Computed values

- Mg10PtBi4 (space group I4/m): r²SCAN+rVV10 B0 43 GPa
- Zr2CuGe4 (space group Cmcm): r2SCAN meta-GGA B0 122 GPa